Computed values

1. cation-codoped polar orthorhombic Hf0.5Zr0.5O2 containing Al (6.25% of cation sites) and Ta (6.25% of cation sites), all stresses relaxed to zero, one SQS model Hf14Zr14Al2Ta2O64, homogeneous (not domain-wall) switching with polar and spacer layers swapped: r2SCAN+rVV10 (remark: not checked against measurements) end-point energy difference of the switching path (final minus initial) at fixed dopant arrangement 10.2 meV per formula unit, spontaneous polarization Ps (half the switched charge along c) 48.1 μC cm⁻²